First-principles data

Formula	System	Method	d(As–In) at the TS (bond formed) [Å]	d(H–P) at the TS (bond formed) [Å]	TS bond length of the As–H bond that is cleaved [Å]	Lower bound on ν‡ (imaginary mode, absolute value) [cm⁻¹]
clean InP(111)A-2×2	reaction AsH3(g) → AsH2* + H* (dissociative adsorption; AsH2 goes to the In atom and H to the P atom) at two bonded surface atoms (bare In and bare P), 1.80 nm² cell	r²SCAN+rVV10	2.76	1.72	1.81	801